Computed values

bulk Si (Fd-3m) containing Bi_Si defects at a site fraction of 0.781% (3.9×10²⁰ cm⁻³), periodic dopants in the neutral charge state, lattice vectors of the r2SCAN-relaxed undoped host, spin-orbit effects omitted by TASK on r²SCAN geometries (remark: not checked against measurements) -> calculated bandgap of the undoped material 1.024 eV
YAG (Y₃Al₅O₁₂), ruthenium replacing aluminum, at the 16a Wyckoff position with 6 O nearest neighbours, average distance 1.92 Å by r²SCAN with HSE06 band edges -> ZPL energy for hole capture by the 0 charge state 3.19 eV, relaxation energy for hole capture in charge state 0 0.97 eV, mean phonon energy of the q → q + 1 hole-capture transition with q = 0 78 meV, HR factor S, lower limit (h⁺ capture, charge state 0) 12.5, crossing-point barrier for nonradiative multiphonon hole capture by the center in charge state 0 1.27 eV, free-to-bound emission linewidth at 300 K (hole capture in charge state 0) 0.68 eV
gas-phase reaction WCl5 + Si(OH)(CH3)(OSiH3)2 → W(OSi(CH3)(OSiH3)2)Cl4 + HCl, second reactant: a molecular model of a silanol beside a methyl; surface modeled: a low-k organosilicate by PBE0-D3(BJ)//ωB97X-D3(BJ) (remark: not checked against measurements; strong spin-orbit coupling is left out) -> H(TS) − H(separated reactants) at 298 K on the doublet (S = 1/2) surface -27.2 kJ mol⁻¹
conversion of adsorbed N₂H₄ and adsorbed chlorine into adsorbed NH₂NH and adsorbed HCl on Ni(111) by harmonic transition-state theory on optB88-vdW//rev-vdW-DF2 (remark: the same calculation in rev-vdW-DF2 missed its lab check on barriers; probably too high; only an estimate, as no saddle converged) -> log10(kf/s⁻¹) at 200 °C, per site at unit coverages 1.3, log10(kf/s⁻¹) at 300 °C, per site at unit coverages 3.6, log10(kf/s⁻¹) at 400 °C, per site at unit coverages 5.2, log10 of the reverse rate coefficient in s⁻¹ per surface site at 300 °C, for unit coverages of the reacting species 10.9
zinc-blende AlAs (F-43m), Ta on Al's site, neutral, 2 unpaired electrons by r²SCAN -> onsite force constant Φii of the tantalum atom along any direction 14.7 eV/Å²
O-site vacancy in 1:1 In:Zn amorphous oxide (cation atomic ratio), 162-atom supercell, sample 1 by DD-PBE0 (remark: a learned potential made the glass; not checked against measurements; corrected for the glass's own relaxation) -> Ec − E(+2/0), lowest-energy site for each charge state -0.03 eV
single Ir adatom at a close-packed step of Ta(110) by transition-state theory on r²SCAN+rVV10 with PBEsol's prefactor (remark: this method missed its lab check on barriers; the slab's magnetism may be an artefact) -> step-edge diffusion hop rate per path along the lower side of the step at 25 °C 3.0 s⁻¹, step-edge diffusion hop rate per path along the lower side of the step at 100 °C 670 s⁻¹, step-edge diffusion hop rate per path along the lower side of the step at 250 °C 320000 s⁻¹, step-edge diffusion hop rate per path along the lower side of the step at 400 °C 9.9e+06 s⁻¹
c-In₂O₃, chromium replacing indium, charge +1, spin 1, on the In site with 6 O at a mean 2.19 Å, about C2 symmetry, nucleus: In with 6 O at 2.11 to 2.26 Å, 3.83 Å from the atom with the most spin, mean of 2 alike by r²SCAN on HSE06 geometries -> ¹¹⁵In nuclear quadrupole coupling constant -148 MHz, Voronoi atomic spin population ρ 0.000 electrons
ligand dissociation step on Cu(111) (SiHOC(CF₃)(CHC(CF₃)(O))* → hfac* + SiH*), hfac: hexafluoroacetylacetonate by rev-vdW-DF2 (remark: not checked against measurements) -> reaction energy for separately adsorbed reactants and products 0.44 eV
amorphous mixed oxide of indium, gallium and zinc in the atomic proportions 1:4:1, O atom (bonded to 2 In and 1 Ga; 2.71 Å from the defect) at an O vacancy (charge +2; the missing O was bonded to 2 In and 1 Ga; nearest metals Ga at 2.2 Å, In at 2.5 Å, In at 2.6 Å, Ga at 3.1 Å and In at 3.4 Å) by r²SCAN (remark: not checked against measurements; a learned potential made the glass; without the cell's charged background, about 0.2 eV higher per unit of positive charge; with the core hole its sign may differ) -> initial-state O 1s binding energy relative to the average for oxygen in the defect-free film 0.12 eV, initial-state contribution to the O 1s binding energy shift, referenced to the same atom with no defect present 0.45 eV
the reaction H2O* → OH* + H* on Mo(110) precovered with 2.3 (Cp) per nm², 1.75 nm² cell by harmonic transition-state theory on optB88-vdW//rev-vdW-DF2 (remark: the same calculation in rev-vdW-DF2 missed its lab check on clean surfaces' barriers; any barrier to entering the layer is left out) -> log10 of the reactive sticking probability at 300 °C, assuming no blocking by the layer -0.1
the reaction cymene* → cyclo[C(CH(CH3)2)CHCHC(CH2)CHCH]* + H* on Ru(0001), cymene: p-cymene by harmonic transition-state theory on r²SCAN+rVV10//rev-vdW-DF2 (remark: the same calculation in rev-vdW-DF2 missed its lab check on barriers) -> base-10 logarithm of the forward reaction rate constant in s⁻¹ at 200 °C 11.9, base-10 logarithm of the forward reaction rate constant in s⁻¹ at 300 °C 12.1, base-10 logarithm of the forward reaction rate constant in s⁻¹ at 400 °C 12.3, log10 of the reverse rate coefficient in s⁻¹ per surface site at 300 °C, for unit coverages of the reacting species 5.9, log10 of the reactive sticking probability at 300 °C 0.0
(0001) face of SiC (4H polytype) in which every outermost silicon atom carries one hydrogen atom, O atom (in H2O, which has no bond to the surface; bonded to 2 H; accepting an H bond from O) of reacted H2O2 (split into OH (with H from the slab, on Si) and H2O (with no bond to the surface)), surface coverage 1.02 nm⁻² by HSE06 ΔSCF on r²SCAN+rVV10 geometries (remark: other products may be lower) -> O 1s core ionization energy (relative to the vacuum level of the surface with no adsorbate, calibrated using one experimental peak) 539.26 eV
the gas-phase dissociative electron attachment e⁻ + Nb(NtBu)H → NbH + NtBu⁻ by PBE0-D3(BJ)//ωB97X-D3(BJ) (remark: not checked against measurements) -> thermochemical reaction threshold ΔE(0 K) 5.03 eV
the aqueous equilibrium [B(OH)4]⁻ + C4H6O6 ⇌ [B(C4H4O6)(OH)2]⁻ + 2 H2O, ligand, in any protonation state: L-tartrate by r²SCAN-D4/SMD//B3LYP-D4 with 12 explicit outer waters (remark: not checked against measurements, and ωB97M-V/SMD's mean absolute error on binding constants is 1.8 log units) -> log_10 K (25 °C) 6.3
gaseous Ru(iPrCp)2, name: bis(isopropylcyclopentadienyl)ruthenium by ωB97X-D3(BJ) -> ZPVE 9.298 eV
reaction Ir(EtCp)(chd)* → Ir(EtCp)* + chd* on Ir(111) precovered with 1.2 (EtCp) per nm², 1.61 nm² cell, chd: 1,3-cyclohexadiene by harmonic transition-state theory on r²SCAN+rVV10//rev-vdW-DF2 (remark: the same calculation in rev-vdW-DF2 missed its lab check on clean surfaces' barriers; may be too fast, as any rise to the separated fragments isn't counted) -> base-10 logarithm of the forward reaction rate constant in s⁻¹ at 200 °C -18.5, base-10 logarithm of the forward reaction rate constant in s⁻¹ at 300 °C -13.3, base-10 logarithm of the forward reaction rate constant in s⁻¹ at 400 °C -9.6, log10 of the reactive sticking probability at 300 °C, assuming no blocking by the layer -19.5
elementary step Al(CH₃)Br₂* + * → Al(CH₃)Br* + Br* on Al₃Ti(110) with Al termination by harmonic transition-state theory on RPBE//rev-vdW-DF2 -> base-10 logarithm of the forward reaction rate constant in s⁻¹ at 200 °C 11.2, base-10 logarithm of the forward reaction rate constant in s⁻¹ at 300 °C 11.4, base-10 logarithm of the forward reaction rate constant in s⁻¹ at 400 °C 11.6, log10 of the reverse rate coefficient in s⁻¹ per surface site at 300 °C, for unit coverages of the reacting species 11.6, log10 of the reactive sticking probability at 300 °C 0.0
(111) surface of TiN with a full oxygen overlayer where the next nitrogen layer would lie and hydrogen on every third oxygen atom, N atom (in C6H16N, which has no bond to the surface; bonded to H and 3 C; donating an H bond to O) of reacted NEt3 (turned into C6H16N (with H from the slab, with no bond to the surface)), surface coverage 1.08 nm⁻² by RPBE ΔSCF on r²SCAN+rVV10 geometries (remark: its lab check passed, but had no case like this; an idealized termination; other products may be lower; the hole is probably overscreened in this small cell; a charge-transfer final state, so the main line may lie higher) -> N 1s binding energy (referenced to the Fermi level, calibrated to one measured line) 402.65 eV, N 1s chemical shift referenced to the substrate's own N 1s line 5.43 eV
vacant O site near the interface of SiO₂ on the (110) surface of Si₀.₇₅Ge₀.₂₅ strained to Si, interface 2, depth 5.5 Å into a-SiO₂, 2 silicon neighbors by TASK (remark: one site in one model; one charge is only metastable; not converged with the cell's size; the same calculation in HSE06 missed its lab check) -> ε(+2/+1) − E_VBM, Si₀.₇₅Ge₀.₂₅ -0.94 eV, ε(+2/0) − E_VBM, Si₀.₇₅Ge₀.₂₅ -1.51 eV
cleavage of the Si-N bond in Si(NH₂)₂F-NH₂ (a Si3N4 model cluster) by aqueous F⁻, 3 additional explicit water molecules, 1 M etchant, associative mechanism by LC-ωPBE-D3(BJ)/SMD//B3LYP-D4 (remark: this method missed its lab check; the change with temperature is unreliable; ωB97M-V's Si-N barriers are far below those from measured etch rates) -> per-bond log10 TST rate (rate in s⁻¹) for 1 M etchant at T = 80 °C -1.0
Ga-doped rocksalt AlN with 50% of the cation sites substituted, cell and ions relaxed to zero stress, single Al₂₄Ga₂₄N₄₈ SQS cell by GGA-PBEsol (remark: the same calculation in r2SCAN+rVV10 missed its lab check) -> relative energy with respect to the wurtzite phase 576.3 meV per formula unit
HfF₄(100) with one added HfF₄ unit, ligand transfer F* + BCl3 → Cl* + BFCl2, which hands Cl to the added Hf atom (originally bonded to 6 F), surface area of 1.52 nm² per cell by HSE06-D3(BJ)//r²SCAN+rVV10 (remark: not checked against measurements) -> E_ads before reaction (negative = bound) -0.83 eV, energy of the separated products relative to the separated reactants -0.36 eV, reaction energy from the separated reactants to the adsorbed products, before desorption -0.65 eV, E_des(product) 0.29 eV
V_O in a-InGaZnO₄ (cooling rate 3 K/ps), mean for O sites in Ga2Zn2 coordination by r²SCAN (remark: a learned potential made the glass; not checked against measurements) -> E − ⟨E⟩ over O sites at q = +2 -0.18 eV